First-principles data

| formula | space group | case | method | remark | result |
|---|---|---|---|---|---|
| ZnZrF6 | R-3 | under uniaxial strain of -1.6% in the [0001] direction | DFT (r2SCAN) | - | elastic strain energy 0.312 meV atom⁻¹; applied uniaxial stress (σ > 0 for tension) -0.301 GPa |
| β-PbO2 | P42/mnm | +1.5% isotropic strain within the (110) plane | hybrid DFT (HSE06) | - | elastic strain energy 7.756 meV atom⁻¹; average of the two in-plane principal stresses (tension taken as positive) 5.771 GPa |
| Fe6Al3VSi2 | Cmmm | under uniaxial strain of -0.8% in the [001] direction | PET-OMat-S (machine-learned potential) | - | elastic strain energy 0.676 meV atom⁻¹; applied uniaxial stress (σ > 0 for tension) -2.382 GPa |
| L10 AuCu | - | under uniaxial strain of +2% in the [100] direction | hybrid DFT (HSE06) | doubtful | elastic strain energy 3.095 meV atom⁻¹ |
| hexagonal Ga2S3 | - | +2% isotropic strain within the (11-20) plane | DFT (PBEsol) | - | elastic strain energy 4.546 meV atom⁻¹; average of the two in-plane principal stresses (tension taken as positive) 1.651 GPa |
| ordered Mg0.5Zn0.5O | P-3m1 | under uniaxial strain of -0.5% in the [0001] direction | DFT (PBEsol) | - | elastic strain energy 0.237 meV atom⁻¹; applied uniaxial stress (σ > 0 for tension) -1.371 GPa |
| Mg2ZnN2 | I4/mmm | +2% uniaxial deformation along [100], cell otherwise fixed | DFT (PBEsol) | - | elastic strain energy 3.402 meV atom⁻¹; applied uniaxial stress (σ > 0 for tension) 4.650 GPa |
| FeSi-type RuSi | P213 | +3% uniaxial deformation along [001], cell otherwise fixed | DFT (r2SCAN) | - | elastic strain energy 10.62 meV atom⁻¹; applied uniaxial stress (σ > 0 for tension) 8.281 GPa |
| CaBi2HfO6 | R3 | -3.6% isotropic strain within the (0001) plane | DFT (r2SCAN) | doubtful: two programs disagree under PBEsol | elastic strain energy 27.84 meV atom⁻¹ |
| Ag2HgGeSSe3 | Cm | +1% isotropic strain within the (001) plane | PET-OMAD-S (machine-learned potential) | - | elastic strain energy 0.685 meV atom⁻¹; average of the two in-plane principal stresses (tension taken as positive) 0.439 GPa |
| ordered Ge0.375Si0.625 | R3m | under uniaxial strain of +1.6% in the [0001] direction | DFT (PBEsol) | - | elastic strain energy 2.718 meV atom⁻¹; applied uniaxial stress (σ > 0 for tension) 2.590 GPa |
| wolframite-type GaTaO4 | P2/c | -0.5% uniaxial strain along [100] | DFT (r2SCAN) | - | elastic strain energy 0.173 meV atom⁻¹; applied uniaxial stress (σ > 0 for tension) -1.038 GPa |
| beta-MoSi2 | P6222 | -2.4% isotropic strain within the (10-10) plane | BEEF-vdW | - | elastic strain energy 25.61 meV atom⁻¹; average of the two in-plane principal stresses (tension taken as positive) -12.91 GPa |
| SrPb5Te6 | C2/m | +3% isotropic strain within the (010) plane | DFT (r2SCAN) | - | elastic strain energy 14.43 meV atom⁻¹; average of the two in-plane principal stresses (tension taken as positive) 2.075 GPa |
| CaMgO2 | Pmmn | +1.6% isotropic strain within the (001) plane | AM05 | - | elastic strain energy 5.078 meV atom⁻¹; average of the two in-plane principal stresses (tension taken as positive) 4.180 GPa |
| Mg3Ga2O6 | R3m | -0.8% isotropic strain within the (0001) plane | DFT (r2SCAN) | - | elastic strain energy 1.432 meV atom⁻¹; average of the two in-plane principal stresses (tension taken as positive) -2.638 GPa |
| HgGa4P4Te | R3m | -2.4% biaxial strain in the (0001) plane | PET-OMat-S (machine-learned potential) | - | elastic strain energy 10.88 meV atom⁻¹; average of the two in-plane principal stresses (tension taken as positive) -3.196 GPa |
| Ag2Al2SSe3 | C2 | under uniaxial strain of +1.2% in the [100] direction | r2SCAN+rVV10 | - | elastic strain energy 0.452 meV atom⁻¹; applied uniaxial stress (σ > 0 for tension) 0.522 GPa |
| Mo2W2Se7S | Cm | under uniaxial strain of -1% in the [001] direction | PET-MAD-S 1.6+D3(BJ) (machine-learned potential) | - | elastic strain energy 1.092 meV atom⁻¹; applied uniaxial stress (σ > 0 for tension) -1.743 GPa |
| AcKSe2 | R-3m | -1% biaxial strain in the (0001) plane | DFT (PBEsol) | - | elastic strain energy 1.478 meV atom⁻¹; average of the two in-plane principal stresses (tension taken as positive) -0.713 GPa |
| 3R-MoS2 | - | under uniaxial strain of -1.5% in the [11-20] direction | BEEF-vdW | - | elastic strain energy 2.738 meV atom⁻¹; applied uniaxial stress (σ > 0 for tension) -2.912 GPa |
| CdBe7S5Se3 | P3m1 | +0.5% biaxial strain in the (0001) plane | SevenNet-0 (machine-learned potential) | - | elastic strain energy 0.364 meV atom⁻¹; average of the two in-plane principal stresses (tension taken as positive) 0.682 GPa |
| Nb4Rh4Sn3Sb | P-43m | -1% isotropic strain within the (111) plane | PET-OMat-S (machine-learned potential) | - | elastic strain energy 3.078 meV atom⁻¹; average of the two in-plane principal stresses (tension taken as positive) -2.579 GPa |
| TiN | - | -2% isotropic strain within the (111) plane | PET-MAD-S 1.6 (machine-learned potential) | - | elastic strain energy 10.76 meV atom⁻¹; average of the two in-plane principal stresses (tension taken as positive) -9.250 GPa |